First-principles data

the reaction Co(CH2CCH2)(CO)* → Co(CO)* + CH2CCH2* on Co(0001) | rev-vdW-DF2 (remark: this method missed its lab check; the saddle has no imaginary mode on a rigid slab) | activation barrier from the adsorbed reactant 0.70 eV